LAK run on WSb2 in #43 finished: density of states N(E) averaged over approximately EF ± 0.4 eV = 0.523 states/eV per atom